DFT results

Compound; System; Method; Remark; log₁₀ of the uptake-rate ratio of W(110) to hydroxylated Si3N4 at 150 °C; log₁₀ of the uptake-rate ratio of W(110) to hydroxylated Si3N4 at 250 °C; log₁₀ of the uptake-rate ratio of W(110) to hydroxylated Si3N4 at 350 °C
bare W(110) versus β-Si3N4(0001) with 6.0 OH and 6.0 NH per nm²; "initial uptake of tetrakis(dimethylamido)hafnium after the inhibitor butanal (100 Pa; a layer with a one-molecule gap in each cell wherever it stays), precursor at 10 Pa"; transition-state theory on rev-vdW-DF2//r2SCAN+rVV10 (no better than guessing on published processes); "this method missed its lab check on sticking probabilities; first steps on ideal surfaces, not a film's selectivity; the slab has a lower form; this approach missed its lab check on selectivity; uptake on W(110) may be too high"; -7.2; -7.9; -8.0